{"compound": "bare Rh(111) surface", "system": "surface Rh atom (bonded to H and 9 Rh; level with the adsorbate-free surface's top heavy atom; one of 2 alike) beside reacted B2H6 (split into B2H5 (on Rh) and H (on Rh)), adsorbate coverage of 1.01 per nm²", "method": "RPBE ΔSCF on r²SCAN+rVV10 geometries", "remark": "its lab check passed, but had no case like this; other products may be lower", "Rh 3d5/2 BE (vs. E_F, one-point calibration to experiment) [eV]": 306.80, "ΔBE(Rh 3d5/2) vs. the substrate peak [eV]": -0.42}